Simulation summary

formula & symmetry & case & theory & result \\
\hline
In$_{2}$Au$_{3}$Sb & C2/m & neutral H interstitial (H$_{\mathrm{i}}$), 36-atom supercell, referenced to the pure elements & PBEsol & defect formation energy 0.69 eV \\
Sn$_{2}$AuCo$_{3}$(10-10) & P-3m1 & 11.2 Å thick layer & r2SCAN+rVV10 & D(E) averaged from about 0.2 eV below to about 0.2 eV above E$_{F}$ 0.575 states/eV per atom; spin polarization around the Fermi energy -32.39 %; largest local magnetic moment (spin contribution) 1.973 μB \\
ε-Ag3Sn & Pmmn & (100) surface, 4.8 Å film & LDA & D(E) averaged from about 0.2 eV below to about 0.2 eV above E$_{F}$ 0.511 states/eV per atom \\
Fe$_{2}$Mn(001) & Fmmm & 6.0 Å thick layer & LDA & D(E) averaged from about 0.2 eV below to about 0.2 eV above E$_{F}$ 1.496 states/eV per atom; spin polarization around the Fermi energy 17.50 %; largest local magnetic moment (spin contribution) 2.115 μB \\
SnCdPAs & I2$_{1}$2$_{1}$2$_{1}$ & Sb replacing As (Sb$_{\mathrm{As}}$), 1 out of 8 & PET-OMat-S (machine-learned potential) & substitutional energy 0.40 eV \\
K$_{2}$SCl$_{6}$ & Fm-3m & neutral Cl antisite on the S site (Cl$_{\mathrm{S}}$), simulation box of 36 atoms & r2SCAN & avg. 1NN radial relaxation around the defect (+ outward, − inward) 0.127 angstrom; maximum host-atom displacement Δr$_{max}$ 0.433 angstrom \\
ZnCdMgSe$_{3}$ & Imm2 & - & HSE06 & atomic volume 26.1 Å³ per atom \\
TaZr$_{2}$C$_{2}$N(11-20) & P3m1 & 6.5 Å thick layer & r2SCAN & average nearest-neighbor distance ⟨d$_{NN}$⟩ 2.123 angstrom; z$_{max}$ − z$_{min}$ of the slab's atomic positions 4.890 angstrom; smallest interatomic separation 2.013 angstrom \\
La4CoBi2 & Cmmm & - & PBEsol & computed band gap 0.00 eV \\
CuIrZr(100) & Cmcm & 8.4 Å thick layer & PBEsol & workfunction 4.50 eV \\
GaSF & Pnnm & nanosheet, N = 4 layers & HSE06+D3 & computed band gap 4.76 eV \\
Cd$_{3}$Se$_{2}$Te(010) & Fdd2 & 19.8 Å thick layer & HSE06 & average nearest-neighbor distance ⟨d$_{NN}$⟩ 2.669 angstrom; z$_{max}$ − z$_{min}$ of the slab's atomic positions 18.22 angstrom; smallest interatomic separation 2.585 angstrom \\
SnZr2MoS8 & C2/m & - & r2SCAN & lattice constant a 12.16 angstrom; b 7.336 angstrom; c 7.370 angstrom \\
Ru2PtAg & R3m & - & PBEsol & D(E) averaged from about 0.2 eV below to about 0.2 eV above E$_{F}$ 0.866 states/eV per atom; avg. Fermi velocity v$_{F}$ 4.764 10⁵ m/s; G$_{Hill}$ 105.1 GPa; VRH Young's modulus 275.4 GPa; single-crystal elastic constant C11 483.2 GPa; single-crystal elastic constant C12 174.9 GPa \\
ScZrSnC & P63mc & (11-20) surface, 6.7 Å film & GAM & workfunction 3.06 eV \\
D019 Ir$_{3}$W & - & - & HSEsol & D(E) averaged from about 0.4 eV below to about 0.4 eV above E$_{F}$ 0.396 states/eV per atom \\